Simulation summary

formula & space group & system & theory & remark & result & observed \\
\hline
Sr$_{2}$LaBiO$_{6}$ & P2$_{1}$/c & - & r²SCAN & - & formation energy per atom -2.59 eV atom⁻¹ & - \\
zinc-blende GaAs & F-43m & - & HSEsol & - & optical dielectric constant 10.84; min. optical phonon freq. (Γ point) 275 cm-1; highest Γ-point phonon frequency including LO–TO splitting 297 cm-1 & electronic permittivity 10.89 (listed as refractive index squared) \\
murdochite-type Ni$_{6}$MnO$_{8}$ & - & - & r²SCAN & the magnetic order is undecided & maximum on-site magnetic moment 2.55 Bohr magnetons; magnetization 0.25 T; energetic preference for ferromagnetism over the lowest-lying alternative ordering -144 meV per magnetic atom & - \\
Sc$_{4}$TiN$_{5}$ & I4/m & - & GGA-PBEsol & - & ω$_{ln}$ 42.1 meV; product λ⟨ω²⟩ of EPC constant and mean square phonon frequency 737 meV² & - \\
NaGaTe2 & I4/mcm & - & a fit to the RPA's screening (on r2SCAN's bands) & - & inverse screening radius 1.13 Å⁻¹ & - \\
ThZr2Co9 & R-3m & (02-21) surface & r²SCAN & - & surface energy 2.06 J m⁻² & - \\
Ca3Bi2Ge3O12 & Ia-3d & temperature: 300 & GGA-PBEsol & - & PBEsol phonon thermal conductivity in the c direction at 300 K from the Boltzmann transport equation 1.45 W/(m·K) & - \\
CuZnGaSe3 & C2221 & - & r2SCAN+rVV10 & - & magnetic moment 0.00 μ_B/atom & - \\
PbHf(BO$_{3}$)$_{2}$ & R$\bar{3}$ & temperature: 300 & Boltzmann equation in PET-MAD, on a structure that the potential relaxed and DFT didn't & - & directionally averaged lattice contribution to the thermal conductivity at 300 K (MLFF + BTE) 2.58 W/(m·K); phonon thermal conductivity in the direction of highest conductivity at 300 K from Boltzmann transport calculations with an ML potential 2.80 W/(m·K); lattice thermal conductivity along the least conductive direction at 300 K (BTE, machine-learned potential) 2.14 W/(m·K); ratio of maximum to minimum directional lattice thermal conductivity at 300 K from the Boltzmann transport equation with a machine learning interatomic potential 1.31; average isotopically pure lattice thermal conductivity at 300 K (BTE, machine-learning potential) 2.61 W/(m·K); mean relative phonon linewidth at 300 K (BTE, machine-learning potential) 2.97 % & - \\
Y$_{4}$Bi$_{3}$Te & R$\bar{3}$m & - & r2SCAN, for the best-conducting or the mean polarisation & above a zero of ε1 at 0.85 eV that is too damped to count & ħω_p of the lowest plasmon (most conductive polarisation or polarisation average) 15.15 eV & - \\
orthorhombic DyPt2Si & Pnma & - & r²SCAN & - & V/N 17.4 A^3/atom & - \\
NaSrCu & Cmcm & - & r²SCAN & - & fraction of the positive contribution to thermal expansion canceled by modes with negative Grüneisen parameters at 300 K (r2SCAN) 1 %; fully quasi-harmonic mean linear thermal expansivity at T = 300 K computed with r2SCAN 37.0 ppm/°C; tensile modulus × squared mean CLTE (300 K, r2SCAN) 19.7 J/(m³ K²) & - \\